{"formula": "Si dangling bond (backed by two N and one O) with an added SH near the Si4O5N2/Si(001) interface", "case": "d_int = 4.1 Å (in a-Si4O5N2, from interface #1)", "xc": "HISS", "remark": "one site in one model; the site was built around H, so may be tight; a lower structure may be missing; not checked against measurements", "passivation reaction energy (negative if exothermic) exchanging atoms with orthorhombic S8 and H2 molecules (Fermi level at mid-gap of Si) [eV]": 0.05, "passivation reaction energy (negative if exothermic) from H2S, releasing 1/2 H2 (Fermi level at mid-gap of Si) [eV]": 0.55}